DFT results

Formula, Symmetry, Theory, Result
AlFeVMo, #99, PBEsol+DMFT, largest screened d-shell local moment in the paramagnetic phase 1.113 μ_B; maximum short-time (τ = 0) d-shell moment 2.041 μ_B; quasiparticle mass enhancement 2.067
GeSi7, Pmm2, HSE, calculated minimum direct band gap 1.263 eV